Computed values

Task: estimate the r²SCAN shifted to the HSE06 gap result for Dy2S5Sn (Pbam, No. 55) (remark: 4f levels left out).
Answer: calculated absorption threshold measured from the band-gap energy 0.58 eV, energy at which direct absorption first reaches 10 per micrometre 2.46 eV, direct absorption coefficient at 589 nm 3.3 per μm and limiting efficiency of a 0.5-micrometre-thick solar cell based on the direct absorption spectrum 20.7 %